Computed values

Ag2In3 (P4/mbm) was studied in vdW-DF-cx, where its computed bandgap energy equals 0.0 eV.
Within r2SCAN, a neutral vacancy on the La sublattice in La2Au2Al (P4/mbm) (30-atom cell) is found to have a D(E) averaged from about 0.4 eV below to about 0.4 eV above EF of 0.699 states/eV per atom.